m-ZrO2(-111) surface hydroxylated with 4.5 bridge-bonded OH per nm², reaction O-Hf(C5H5)(NMe2)2* + H2O → O-Hf(C5H5)(NMe2)(OH)* + HNMe2 (co-reactant's ligand exchange; following O-H* + HfCp(NMe2)3 → O-Hf(C5H5)(NMe2)2* + HNMe2; the grafted Hf is bonded to two O of the surface), 1.33 nm² cell by transition-state theory on rev-vdW-DF2//r²SCAN+rVV10 (remark: r2SCAN+rVV10 missed its lab check on barriers; a higher saddle may lie on the way; the barrier may be largely the molecule's release from another site) → log10 of the rate constant of crossing the barrier in s⁻¹ (from the adsorbed state, 400 °C) 6.9
Ti at the Σ5 (210)[001] symmetric tilt grain boundary in fcc Rh, 1.24 solute atoms per nm² by RPBE (remark: the same calculation in r2SCAN missed its lab check) → segregation energy from its most stable site in bulk Rh (negative if bound) (most stable site) -0.07 eV
silicon (100) surface in the 2×1 reconstruction with one hydrogen atom bonded to each dimer atom, surface Si atom (bonded to 2 Si, and to 2 F of the adsorbate; level with the adsorbate-free surface's top heavy atom) beside reacted SF6 (split into F4S (with no bond to the surface) and 2 × F (on Si)), coverage 0.85 per nm² by r²SCAN on r²SCAN+rVV10 geometries (remark: other products may be lower) → Bader charge of Si (ground state) 1.42 e, Bader charge of Si (with the core hole, counting its charge) 0.85 e
an isolated pair of neutral Tl atoms, lowest electronic state found, head-on collision, by centre-of-mass energy by scalar-relativistic PBE0 (remark: not checked against measurements) → distance of closest approach (at 300 eV) 1.074 Å, distance of closest approach (at 1000 eV) 0.814 Å, distance of closest approach (at 3000 eV) 0.608 Å
perovskite cell of 4 SrTiO3 units with 1 of its titanium atoms replaced by hafnium, (001) film at -3% biaxial strain, space group P4, pseudocubic axes a ≤ b, single domain at 0 K and fixed strain by PBEsol (remark: the same calculation in r2SCAN+rVV10 missed its lab check; for one orientation of the dopants; the cell is polar, so this may be a frozen ferroelectric's response; r2SCAN+rVV10 missed a lab check of how strain shifts anatase's soft mode; omits the quantum motion that keeps real SrTiO3 non-polar) → polarization induced by 1 MV/cm (normal to the film, in the softer sense) 3.69 μC/cm², energy density stored at 1 MV/cm (normal to the film, in the softer sense) 1.86 J/cm³
α-cristobalite SiO2(101) with 4.9 single silanols per nm², etch step (*O)3Si(OH) + H3PO4(g) → (*O)2Si(OH)(OPO(OH)2) + *OH (H3PO4 breaking the Si-O back bond), 1.63 nm² cell by r²SCAN+rVV10 (remark: charges from the smooth valence density) → total Bader charge of the atoms that came from the gas (at the transition state) -0.13 e, total Bader charge of the atoms that came from the gas (with the products adsorbed) -0.13 e
nickel–mercury neutral-atom pair in isolation, lowest electronic state found, spin-unrestricted by scalar-relativistic CCSD(T) (remark: unlike r2SCAN's) → net number of unpaired spins (0.9 Å apart) 0.00
Nb2AlC MAX phase in No. 194, averaged over orientations, single crystal with fully diffuse surfaces by r²SCAN + spin-orbit coupling + a Boltzmann size-effect model (remark: not checked against measurements; its bulk resistivity comes from a calculation that missed its lab check) → square-wire resistivity at 295 K (5 nm wide) 76.9 μΩ cm, square-wire resistivity at 295 K (10 nm wide) 52.5 μΩ cm, square-wire resistivity at 295 K (20 nm wide) 40.3 μΩ cm, square-wire resistivity at 295 K (50 nm wide) 33.2 μΩ cm
free-standing (100) film of 6 cation layers cut from body-centred tetragonal (P42/mnm) GaN, indexed on a 5.5 × 5.5 × 3.2 Å cell, 2×1 cell, with 2 H2O taken up on each face per 35 Å² cell by r²SCAN+rVV10 (remark: not checked against measurements; sensitive to the arrangement of H; the k-mesh can miss a band edge) → electron affinity (from the bulk band edge, mean of both faces) 2.35 eV
SiO2/Si(111), Si atom (bonded to 3 O at 1.61 to 1.65 Å and 1 Si at 2.45 Å; 1.2 Å from the defect's centre; 5.4 Å into the amorphous SiO2 from the interface) at an O vacancy (charge 0; 5.6 Å into the amorphous SiO2 from the interface) in a stack by r²SCAN ΔSCF on HSE06 geometries (remark: atoms' shifts narrowly missed their lab check; one small model of the interface; the frozen core made Si's shifts 12% too large in test molecules) → core-level Si 2p binding-energy shift (relative to the same atom without the defect) -0.74 eV
gas-phase reaction Ir(acac)3 + H2 → IrH(acac)2 + Hacac, acac: acetylacetonato by ωB97M(2)//PBE0-D3(BJ) (remark: not checked against measurements) → reaction enthalpy at 298 K 90.8 kJ/mol
ruthenium–iridium neutral-atom pair in isolation, lowest electronic state found, the interaction energy over the bare nuclei's repulsion by scalar-relativistic r²SCAN (remark: not checked against measurements; lacks spin-orbit coupling, which matters here) → screening function (1.8 Å apart) -1.79e-05, screening function (2 Å apart) -0.000137